formula, symmetry, functional, result
Nb₅Ru₆Pd, #71, r²SCAN, states at the Fermi level per eV per atom of its element (Nb 4d) 0.80; states at the Fermi level per eV per atom of its element (Ru 4d) 0.57; states at the Fermi level per eV per atom of its element (Pd 4d) 0.29
HfZrFeGe₂, #12, r²SCAN, states at the Fermi level per eV per atom of its element (Hf 5d) 0.44; states at the Fermi level per eV per atom of its element (Zr 4d) 0.59; states at the Fermi level per eV per atom of its element (Fe 3d) 0.72; states at the Fermi level per eV per atom of its element (Ge 4s) 0.008; states at the Fermi level per eV per atom of its element (Ge 4p) 0.092